Task: estimate the harmonic transition-state theory on r2SCAN+rVV10//rev-vdW-DF2 result for the elementary step CHNC(CH3)NC* + O* → CNC(CH3)NC* + OH* on Ru(10-15) (remark: the same calculation in rev-vdW-DF2 missed its lab check on barriers).
Answer: log10 of the forward rate constant in s⁻¹ at 200 °C, per site at unit coverages -2.8, log10 of the forward rate constant in s⁻¹ at 300 °C, per site at unit coverages 0.2, log10 of the forward rate constant in s⁻¹ at 400 °C, per site at unit coverages 2.3 and log10 k_b (s⁻¹ per site, unit coverages) at 300 °C -1.6

Task: estimate the harmonic transition-state theory on RPBE//rev-vdW-DF2 result for MoCl* + H* → Mo* + HCl* on Mo(321) (remark: probably too high; only an estimate, as no saddle converged).
Answer: log10 of the forward rate constant in s⁻¹ at 200 °C, per site at unit coverages -14.3, log10 of the forward rate constant in s⁻¹ at 300 °C, per site at unit coverages -9.2 and log10 of the forward rate constant in s⁻¹ at 400 °C, per site at unit coverages -5.6